| compound | symmetry | case | method | VBM depth below vacuum [eV] |
|---|---|---|---|---|
| ordered HfS0.5Se1.5 | No. 11 | nanosheet, thickness of 2 layers | rVV10 | 5.8 |